First-principles data

| formula | symmetry | method | heat of formation [eV/atom] |
|---|---|---|---|
| Y-Sc-Ag compound Y2ScAg | #123 | DFT (PBEsol) | -0.12 |
| Mg2Rh | Cmcm | r2SCAN meta-GGA | -0.40 |